First-principles data

[r²SCAN] PbGe3 (C2/m): computed bandgap = 0.00 eV
[vdW-DF-cx] Hf3CaSrO8 (Cm) (remark: doubtful: it includes the strain energy of another functional's geometry): formation energy = -3.56 eV atom⁻¹
[PBEsol] Au3Si (Pm-3m): computed bandgap = 0.00 eV
[PBEsol] TaSi2C3 (P3m1) (remark: without LO-TO splitting): highest phonon wavenumber at q = 0 (without LO–TO splitting) = 785 cm⁻¹
[r²SCAN] PbZnAg2Se4 (I-4), same cell size and shape as Ag2ZnPbS4: computed bandgap = 0.00 eV
[PBEsol] ZnRb2O2 (I4/mmm) (remark: without LO-TO splitting): highest phonon wavenumber at q = 0 (without LO–TO splitting) = 763 cm⁻¹
[PBEsol] InAl2AsPSb (C2): longitudinal wave speed cL in a polycrystal = 4.965 km/s, speed of sound (shear waves, polycrystal) = 2.713 km/s, Debye temperature from elastic constants = 306.1 K
[r²SCAN] LuLaS3 (Cmcm): softest optical mode frequency at q = 0 (negative if unstable) = 53.99 cm⁻¹, ⟨ε∞⟩ = 6.614, long-wavelength refractive index n∞ averaged over polarisation directions = 2.572
[r²SCAN] Au3Na2KSbP (R3m): softest optical mode frequency at q = 0 (negative if unstable) = 35.47 cm⁻¹
[HSE06+D3] ZrSSe (P21/m), +0.75% biaxial strain in the (100) plane (remark: without LO-TO splitting): highest phonon wavenumber at q = 0 (without LO–TO splitting) = 316 cm⁻¹
[r²SCAN] ordered Mg0.2Zn0.8Se (I-4m2): me* = 0.14 mₑ
[PBEsol] Ba2LaNbO6 (C2/m), +2% uniaxial strain along [010], other dimensions held (remark: without LO-TO splitting): highest phonon wavenumber at q = 0 (without LO–TO splitting) = 736 cm⁻¹
[HSEsol] YScCu (I4mm), on the lattice of YScAg: magnetization M = 0.07 μB/atom
[r2SCAN+rVV10] In4BP3Sb2 (Cm): formation energy = -0.13 eV atom⁻¹
[PBEsol] TaAlBa2O6 (Fm-3m), at a pressure of 10 GPa (remark: without LO-TO splitting): highest phonon wavenumber at q = 0 (without LO–TO splitting) = 838 cm⁻¹
[HSE06] Rb3AuI2 (I4/mmm): computed bandgap = 3.51 eV
[r²SCAN] W2MoTa (Fm-3m), same cell size and shape as TaNbW2: λ = 0.236, electron mean free path at 300 K = 18.26 nm
[GW (G0W0@PBEsol)] InTlBa2Br5Cl (P1): computed bandgap = 5.24 eV
[HSE06+BSE] ThHfSi2O8 (I-4m2) (remark: doubtful): ground-state direct-exciton binding energy = 1.026 eV, lowest optically allowed excitonic transition energy = 5.755 eV, 589 nm refractive index with excitonic contributions included = 1.981
[r²SCAN] Pd4ScHfMg2Sr2 (C222) (remark: without LO-TO splitting): highest phonon wavenumber at q = 0 (without LO–TO splitting) = 291 cm⁻¹
[PBEsol] ReCrB2 (Amm2): V/N = 9.0 Å³ per atom
[RPA@r2SCAN] HgGa3Ti4 (I4/mmm): formation energy = -0.38 eV atom⁻¹
[HSE06+D3] HfCl2I2 (P2/c): V/N = 36.9 Å³ per atom
[PET-OMAD-S (machine-learned potential)] SnPb4S3Se2 (I4mm): bulk modulus B = 52 GPa